| Crystal | Space group | Theory | Result |
|---|---|---|---|
| MgCd2Br6 | C2/m | HSE06 | theoretical monolayer band gap 4.70 eV |
| vanadium disulfide | R-3m, #166 | r2SCAN+rVV10 | theoretical monolayer band gap 0.10 eV; theoretical single-layer minimum direct Eg (same spin channel) 0.42 eV |
| C30H20Co2N6O8 | P-1 | HSE06 | theoretical monolayer band gap 2.99 eV |
| Bi2O2(C4O4) | C2/m, #12 | HSE06 | theoretical monolayer band gap 4.14 eV |
| In(NH3)(NH2)F2 | P21/c, #14 | HSE06 | theoretical monolayer band gap 5.45 eV |
| Ca2Br3Cl | C2/m, #12 | HSE06 | theoretical monolayer band gap 6.50 eV |
| SrSn2I6 | C2/m, #12 | HSE06 | theoretical monolayer band gap 2.99 eV |
| InICl2 | C2/m, #12 | HSE06 | theoretical monolayer band gap 3.95 eV |
| SnIr2S5 | P2/m, #10 | r2SCAN+rVV10 | theoretical monolayer band gap 1.38 eV; theoretical minimum vertical band gap of the free-standing layer 1.59 eV; theoretical monolayer bandgap with SOC 1.36 eV |
| Pa2O2SeS2 | R-3m, #166 | HSE06 | theoretical monolayer band gap 1.58 eV |
| KTaOBr4 | C2, #5 | HSE06 | theoretical monolayer band gap 3.25 eV |
| C10H8Cl2MnN2 | Pban, #50 | HSE06 | theoretical monolayer band gap 2.12 eV |